* CoSn2 (space group I4/mcm), (101) slab, 4.1 Å thick: PBEsol surface energy σ 1.00 J/m²
* cubic BAs (space group F-43m), (110) slab, 6.8 Å thick: PBEsol+D3 (remark: doubtful: it includes the strain energy of another functional's geometry) surface energy σ 1.97 J/m²
* In3GaN4 (space group Cm), (010) surface, 6.9 Å film: PBEsol surface energy σ 1.42 J/m²
* MgPb (space group R-3m), (11-20) slab, 5.3 Å thick: PBE surface energy σ 0.42 J/m²